DFT results

Ni₂CoFeV₁₂ in Fm3̄ by LAK (remark: doubtful: it includes the strain energy of another functional's geometry) => energy of mixing ΔE_mix (reference states: V₆CoNi and V₆FeNi, both in space group Pm3̄) -2.970 meV per atom